formula, space group, system, method, remark, result
MoWCo4Ni2, Cmmm, "biaxial ε∥ = +2.4%, (010) plane", r2SCAN+rVV10, -, electronic density of states near the Fermi level (within about 0.2 eV) 1.101 states/eV per atom; energy relative to the unstrained structure 13.48 meV atom⁻¹; mean biaxial stress (tension positive) 7.289 GPa
Fe2Rh5Pt, I4/mmm, "biaxial ε∥ = -1.5%, (001) plane", DFT (r2SCAN), -, electronic density of states near the Fermi level (within about 0.2 eV) 0.735 states/eV per atom; spin polarization near the Fermi level -2.20 %; maximum local spin moment 3.337 Bohr magnetons; energy relative to the unstrained structure 6.550 meV atom⁻¹; mean biaxial stress (tension positive) -5.198 GPa
AgSn2Sb, R-3m, -, DFT (PBEsol), -, electronic density of states near the Fermi level (within about 0.2 eV) 0.426 states/eV per atom; average band velocity magnitude at EF 9.517 10⁵ m/s
Sr2WTiO6, C2/m, -, DFT (PBEsol), -, electronic density of states near the Fermi level (within about 0.2 eV) 0.276 states/eV per atom; VRH shear modulus G 96.60 GPa; Hill-averaged Young's modulus 247.9 GPa; Poisson's ratio (Voigt–Reuss–Hill average) 0.283; longitudinal wave speed cL in a polycrystal 6.812 km/s; transverse elastic wave velocity in the polycrystal 3.747 km/s
Cu6AlSn, P-6m2, fixed Cu6InSn cell, GAM, -, electronic density of states near the Fermi level (within about 0.2 eV) 0.335 states/eV per atom
L12 PdCu3, -, under uniaxial strain of -0.75% in the [110] direction, DFT (PBEsol), "doubtful: the k-mesh, or the interpolation on it, may be too coarse", electronic density of states near the Fermi level (within about 0.2 eV) 0.380 states/eV per atom; average band velocity magnitude at EF 6.914 10⁵ m/s
AlMo5, Cmmm, "+1.5% biaxial strain in the (010) plane, other dimensions held", DFT (r2SCAN), -, electronic density of states near the Fermi level (within about 0.2 eV) 0.809 states/eV per atom; mean biaxial stress (tension positive) 7.332 GPa
CuZr, R-3m, -, DFT (r2SCAN), -, electronic density of states near the Fermi level (within about 0.2 eV) 1.016 states/eV per atom; average band velocity magnitude at EF 4.122 10⁵ m/s
K2IrCl2Br4, I4/mmm, -, DFT (PBEsol), -, electronic density of states near the Fermi level (within about 0.2 eV) 0.754 states/eV per atom
Cd3MnS2Se2, R-3m, -, DFT (r2SCAN), doubtful, electronic density of states near the Fermi level (within about 0.2 eV) 0.091 states/eV per atom
FeCo3, I4/mmm, -, DFT (r2SCAN), -, electronic density of states near the Fermi level (within about 0.2 eV) 0.659 states/eV per atom; average band velocity magnitude at EF 4.527 10⁵ m/s; spin polarization near the Fermi level -60.96 %; VRH shear modulus G 64.90 GPa; Hill-averaged Young's modulus 175.8 GPa; c11 228.7 GPa
La2Co2Si, R-3m, -, r2SCAN+rVV10, -, electronic density of states near the Fermi level (within about 0.2 eV) 1.026 states/eV per atom